Simulation summary

We ran r2SCAN on Sn$_{7}$Se$_{5}$Te$_{2}$ in R$\bar{3}$m, #166 (remark: without LO-TO splitting) and found that its highest Γ-point phonon frequency is 151 cm^-1.